DFT results

GeGaSbS4 (I-4m2) / DFT (PBE) / volume: 21.3 Å³/atom